Simulation summary

Within r²SCAN, Sr2Ag3Zn4Ga (P-4m2) is found to have an average Bader charge of Sr of 1.41 e, an average Bader charge of Ag of -0.68 e, an average Bader charge of Zn of -0.11 e and an average Bader charge of Ga of -0.35 e.
Within r²SCAN, Mo6Ti (#166) is found to have an average Bader charge of Ti of 1.21 e and an average Bader charge of Mo of -0.20 e.
Within r²SCAN, CuZr2N (#63) is found to have a hyperbolic bandwidth of 0.00 eV and an average interband contribution to Im(ε) in the 800–2500 nm range of 33.
Ga5RhSc (#123) was studied in r²SCAN, where its principal component of the electric field gradient at the scandium site equals -1.07 ×10²¹ V/m², its η_Q(Sc) equals 0.00, its Sc quadrupolar coupling constant C_Q (absolute value) equals 5.69 MHz, its frequency of the uppermost Sc NQR line equals 1.22 MHz, its principal component of the electric field gradient at the rhodium site equals 0.31 ×10²¹ V/m² and its η_Q(Rh) equals 0.00.
Within r2SCAN + SOC, NbTaCrO6 (#102) is found to have an orbital magnetic moment of chromium with spins along c of -0.033 Bohr magnetons, an orbital magnetic moment of tantalum with spins along c of -0.020 Bohr magnetons, an orbital magnetic moment of niobium with spins along c of -0.026 Bohr magnetons, an orbital magnetic moment of chromium with spins along [110] of -0.029 Bohr magnetons, an orbital magnetic moment of tantalum with spins along [110] of -0.014 Bohr magnetons and an orbital magnetic moment of niobium with spins along [110] of -0.028 Bohr magnetons.
Re2CaBa2N6 (#12) was studied in r2SCAN shifted to the HSE06 gap, where its n at 589 nm along the indicatrix axis 15° from the crystallographic c axis equals 2.21, its refractive index along the b axis at 589 nm equals 2.51 and its n(589 nm) at 17° from the a axis equals 2.53.
BiOAt (P4/nmm) was studied in r2SCAN+rVV10, where its closest Bi–O contact distance equals 2.35 Å and its closest Bi–At contact distance equals 3.45 Å.
Within r2SCAN + SOC, TiFeCo2 (P4/mmm) is found to have a spin-only saturation magnetization μ₀M_s of 1.32 T.
Within r²SCAN, Cr5B3 (#140) is found to have an imaginary part of the interband dielectric function at 3 eV of 20 and an imaginary part of the interband dielectric function at 5 eV of 12.
CuY2Ge2 (#12) was studied in r²SCAN, where its average Bader volume of Y equals 16.6 Å³, its average Bader volume of Cu equals 16.6 Å³ and its average Bader volume of Ge equals 25.5 Å³.
SnMnK2Te4 (#121) was studied in HSE06, where its calculated energy gap equals 1.52 eV.
Zr2N2Se (P63/mmc) was studied in r2SCAN shifted to the HSE06 gap, where its calculated absorption onset relative to the band gap equals 1.92 eV, its direct absorption onset at α = 10 μm⁻¹ equals 3.25 eV, its 589 nm absorption coefficient due to k-conserving transitions equals 0.00 per μm and its ideal solar conversion efficiency of a 0.5 micron thick PV cell without phonon-assisted absorption equals 1.3 %.
Sr2AgAu3In4 (P-4m2) was studied in r²SCAN, where its Sr 4d partial density of states at the Fermi level per eV per Sr atom equals 0.52, its Ag 4d partial density of states at the Fermi level per eV per Ag atom equals 0.060, its Au 5d partial density of states at the Fermi level per eV per Au atom equals 0.089, its In 5s partial density of states at the Fermi level per eV per In atom equals 0.054 and its In 5p partial density of states at the Fermi level per eV per In atom equals 0.60.
HgAsS2 (#5) was studied in r2SCAN+rVV10 shifted to the HSE06 gap, where its calculated absorption onset relative to the band gap equals 0.73 eV, its direct absorption onset at α = 10 μm⁻¹ equals 2.99 eV, its 589 nm absorption coefficient due to k-conserving transitions equals 0.00 per μm and its ideal solar conversion efficiency of a 0.5 micron thick PV cell without phonon-assisted absorption equals 7.8 %.
Within r2SCAN+U, UPO4F (#62) is found to have a per-atom electron population of the occupied O(2p) states of 4.9, a barycentre of the filled part of the O 2p band referenced to the valence band edge E_v of -4.23 eV, a per-atom electron population of the occupied F(2p) states of 5.4 and a barycentre of the filled part of the F 2p band referenced to the valence band edge E_v of -4.79 eV.
Within r2SCAN+rVV10, La2SbTe (#123) is found to have a compression modulus of 60 GPa.